First-principles data

Cr4Ga (space group I4/m), vanadium dopant on a Cr site, dopant: V, 8.33%
functional: r²SCAN
lattice constant a: 6.411 Å
lattice constant c: 2.901 Å
mean distance from the doped site to its 14 nearest neighbours: 2.668 Å
change in volume per atom: 1.116 %

CZTS (space group Pmc2_1)
functional: r²SCAN
lattice constant a: 7.616 Å
lattice constant b: 6.621 Å
lattice constant c: 6.322 Å
density: 4.578 g/cm³
mean distance to the nearest neighbour: 2.303 Å
mean distance from Cu to its 4 nearest neighbours: 2.299 Å
experiment: Cu2ZnSnS4 (kesterite, I-4): density 4.6 g/cm³ (X-ray density from cell and atomic weights, approximate)

chalcopyrite copper gallium sulfide, Zr dopant on a Cu site (Zr_Cu), sublattice concentration 1/8
functional: r²SCAN
lattice constant a: 5.389 Å
lattice constant c: 10.65 Å
mean distance from the doped site to its 4 nearest neighbours: 2.478 Å
change in volume per atom: 3.975 %

Zr2Co (space group I4/mcm)
functional: r²SCAN
lattice constant a: 6.295 Å
lattice constant c: 5.566 Å
experiment: a = 6.366, c = 5.477 Å (tetragonal, X-ray diffraction)

La2ZnPtO6 (space group R-3)
functional: r²SCAN
lattice constant a: 5.708 Å
lattice constant c: 13.31 Å

BaCu2Sb2 (space group P4/nmm)
functional: r²SCAN
lattice constant a: 4.687 Å
lattice constant c: 10.74 Å

Rb2TeO2F4 (space group I4/m), Ba dopant on a Rb site (Ba_Rb), sublattice concentration 1/8
functional: r²SCAN
lattice constant a: 5.947 Å
lattice constant c: 9.653 Å
mean distance from the doped site to its 8 nearest neighbours: 2.823 Å
change in volume per atom: -1.010 %

CaRuFeP2 (space group I-4m2)
functional: r²SCAN
lattice constant a: 3.929 Å
lattice constant c: 9.907 Å

Co2AgAl4 (space group R-3m)
functional: r²SCAN
lattice constant a: 2.780 Å
lattice constant c: 43.54 Å

GaAl5As6 (space group P-4m2)
functional: r²SCAN
lattice constant a: 4.016 Å
lattice constant c: 17.00 Å

CaLa2O4 (space group Fd-3m), Cl dopant on an O site (Cl_O), sublattice concentration 1/16
functional: HSE06
lattice constant a: 10.18 Å
mean distance from the doped site to its 4 nearest neighbours: 2.880 Å
change in volume per atom: 1.525 %

SnGe4Se2Te3 (space group R3m), Sb dopant on a Se site (Sb_Se) (site 1 of 2), sublattice concentration 1/8
functional: r²SCAN
lattice constant a: 4.123 Å
lattice constant c: 55.21 Å
mean distance from the doped site to its 6 nearest neighbours: 2.922 Å
change in volume per atom: -0.296 %

Sr2CoVO6 (space group Fm-3m)
functional: GGA-PBEsol
lattice constant a: 7.538 Å
density: 5.911 g/cm³
mean distance to the nearest neighbour: 2.037 Å
mean distance from Sr to its 12 nearest neighbours: 2.665 Å

wolframite-type ScTaO4 (space group P2/c)
functional: GGA-PBEsol
lattice constant a: 4.797 Å
lattice constant b: 5.670 Å
lattice constant c: 5.094 Å

TeAs2 (space group P-3m1)
functional: r²SCAN+D3(BJ)
lattice constant a: 3.937 Å
lattice constant c: 16.18 Å

Pt6Ni5Zn (space group Immm)
functional: GGA-PBEsol
lattice constant a: 3.822 Å
lattice constant b: 7.151 Å
lattice constant c: 11.44 Å
density: 16.25 g/cm³
mean distance to the nearest neighbour: 2.597 Å
shortest distance between two atoms: 2.593 Å